With rev-vdW-DF2, we obtain for Ir(EtCp)(chd) adsorbed on Ir(111) (chd: 1,3-cyclohexadiene) a shortest bond from adsorbate C to surface Ir of 2.12 Å, a longest C-C bond length within the adsorbate of 1.54 Å, a longest Ir-C bond length within the adsorbate of 2.43 Å, a Ir-H bond length within the adsorbate of 1.84 Å and a C-H bond length within the adsorbate of 1.25 Å.